{"formula": "Co8BN", "sg": "P-42m", "xc": "DFT-PBEsol", "calculated band gap [eV]": 0.00}
{"formula": "VHfSSe3", "sg": "P3m1, #156", "case": "+0.5% strain applied along the [1-100] axis", "xc": "PBE+D3(BJ)", "calculated band gap [eV]": 0.00}
{"formula": "2H-zinc sulphide", "case": "(0001)-plane biaxial strain: +1%", "xc": "DFT-r2SCAN", "calculated band gap [eV]": 2.77, "measured": "unstrained ZnS (2H, P63mc): band gap 3.89 eV"}
{"formula": "Hf3PbBa2O9", "sg": "P4/mmm, #123", "case": "(110)-plane biaxial strain: +0.75%", "xc": "DFT-PBEsol", "calculated band gap [eV]": 3.21}
{"formula": "Al2Ga2InScN6", "sg": "Cm, #8", "case": "(100) biaxial strain, ε∥ = +1%, ε⊥ = 0", "xc": "DFT-PBEsol", "calculated band gap [eV]": 1.92}
{"formula": "AlAgCoAs", "sg": "Pm, #6", "case": "(001)-plane biaxial strain: -2.25%", "xc": "DFT-PBE", "calculated band gap [eV]": 0.00}
{"formula": "MoNb3Ta2C6", "sg": "P3m1, #156", "xc": "DFT (LDA)", "calculated band gap [eV]": 0.00}
{"formula": "Zr2GeSiO8", "sg": "P3, #143", "xc": "DFT (LDA)", "calculated band gap [eV]": 4.57}
{"formula": "SnZrS4", "sg": "P-3m1, #164", "case": "lattice parameters set to TiSnS4 values", "xc": "PBE+rVV10L", "calculated band gap [eV]": 0.50}
{"formula": "Zn2Be2STe3", "sg": "Cm, #8", "xc": "PBE0@PBE", "calculated band gap [eV]": 2.88}
{"formula": "TaC2", "sg": "P6/mmm, #191", "xc": "SCAN", "calculated band gap [eV]": 0.00}
{"formula": "molybdenum diselenide", "case": "2D form, strained -2% along both in-plane axes", "xc": "DFT-PBEsol", "calculated band gap [eV]": 1.50}
{"formula": "h-boron nitride", "case": "-1.6% strain applied along the [1-100] axis", "xc": "PBE+rVV10L", "remark": "doubtful: the cell may not be fully relaxed", "calculated band gap [eV]": 3.57, "measured": "unstrained BN (hexagonal, P63/mmc): band gap 5.9 eV"}
{"formula": "rutile titania", "case": "(001)-plane biaxial strain: +0.75%", "xc": "DFT-PBEsol", "calculated band gap [eV]": 1.84, "measured": "unstrained TiO2 (rutile, P42/mnm): band gap 3.05 eV (approximate)"}
{"formula": "GaRu2P", "sg": "P21, #4", "case": "-2% strain applied along the [001] axis", "xc": "DFT-PBEsol", "remark": "doubtful: the gap is so narrow that the bands may be crossed or inverted", "calculated band gap [eV]": 0.04}
{"formula": "ordered Sn0.5Ge0.5O2", "sg": "Cmmm, #65", "xc": "DFT-HSE06", "calculated band gap [eV]": 2.83}